Simulation summary

At the hybrid DFT (HSE06) level, a scandium-on-zirconium substitution (Sc_Zr) in Zn3Zr (space group Pm-3m, no. 221) (on 1 of 8 sublattice sites) shows a ΔE_sub of 0.04 eV.
According to MACE-MPA-0 (machine-learned potential), a (11-20) slab of IrO3 (space group R-3c, no. 167) (12.0 Å thick) has a surface energy σ of 0.38 J/m².
According to HISS, Sn6CuAu3Ni2 (space group P-3m1, no. 164) has a density of electronic states g(E) within roughly 0.4 eV on either side of the Fermi level of 0.307 states/eV per atom.
At the DFT (LDA) level, the (101) surface of MgSc2Ge2 (space group P4/mbm) (12.0 Å film) shows an E_vac − E_F of 3.60 eV.
According to PBE0, a neutral selenium vacancy (V_Se) (site 3 of 3) in Ga8Te4Se3S (space group P1, no. 1) (32-site supercell) has a calculated largest energy gap near the Fermi level of 1.617 eV and a calculated E_gap (HOMO-LUMO) of 1.617 eV.
At the hybrid DFT (HSE06) level, Ga4Zr4TiHf (space group P4/m, no. 83) shows a Voigt-Reuss-Hill Poisson ratio ν_VRH of 0.234, a longitudinal wave speed c_L in a polycrystal of 5.503 km/s, a v_t (polycrystal) of 3.242 km/s and a θ_D^el of 398.1 K.
At the DFT (r2SCAN) level, a manganese-on-iron substitution (Mn_Fe) in IrFe3Sc2 (space group P6_3/mmc, no. 194) (on 1 of 18 sublattice sites) (remark: doubtful) shows a density of electronic states g(E) within roughly 0.4 eV on either side of the Fermi level of 0.871 states/eV per atom, a degree of spin polarisation around E_F of -3.35 %, a cell spin magnetic moment of 4.053 μ_B and a max. atomic spin moment m_s of 3.327 μ_B.
According to PBEsol+D3, Cd2Zn3Hg3S6Se2 (space group P1) (remark: doubtful: it includes the strain energy of another functional's geometry) has an energy relative to the composition-weighted average of CdZn3S3Se and CdHg3S3Se in their Cm forms of 0.244 meV per atom.
At the DFT (r2SCAN) level, a gallium-on-indium substitution (Ga_In) (next to 3 As and 1 P) in CuPt-ordered InP0.5As0.5 (on 1 of 14 sublattice sites) shows a cell parameter a of 4.225 angstrom, a lattice constant c of 20.70 angstrom, a ⟨d_NN⟩ (dopant site, 4-fold coordination) of 2.446 angstrom and a relative change in volume per atom of -1.554 %.
At the HSE12s level, a (10-11) slab of ilmenite-type MnNaCl3 (10.8 Å thick) shows an IP of 7.34 eV.
At the DFT (PBEsol) level, ZnCd2Se2Te (space group Cm, no. 8) shows a cell parameter a of 7.417 angstrom, a length of lattice vector b of 4.289 angstrom, a lattice constant c of 10.63 angstrom, a ρ of 5.657 g cm⁻³, an avg. NN distance r_NN of 2.600 angstrom and a Se–neighbour distance averaged over the 4 closest atoms of 2.605 angstrom.
At the HSE06+D3 level, BiAlSe (space group P2_1/m, no. 11) shows a mean interlayer d-spacing of 6.122 angstrom.
According to hybrid DFT (HSE06), Sr3BaSb2O (space group I4mm, no. 107) has a Voigt–Reuss–Hill shear modulus of 26.36 GPa, an E_VRH of 64.48 GPa, a single-crystal elastic constant C11 of 82.42 GPa, a single-crystal elastic constant C12 of 24.31 GPa, a single-crystal elastic constant C13 of 21.31 GPa and a single-crystal elastic constant C33 of 56.89 GPa.
According to hybrid DFT (HSE06), BiSnRb (space group P6_3mc, no. 186) has a calculated E_gap (HOMO-LUMO) of 0.193 eV.
At the DFT (r2SCAN) level, NiRuScSi2 (space group I-4m2, no. 119) shows a formation energy of -0.84 eV atom⁻¹.
At the optPBE-vdW level, a niobium-on-germanium substitution (Nb_Ge) in chalcopyrite ZnGeP2 (on 1 of 8 sublattice sites) shows a cell spin magnetic moment of 0.998 μ_B and a max. atomic spin moment m_s of 0.564 μ_B.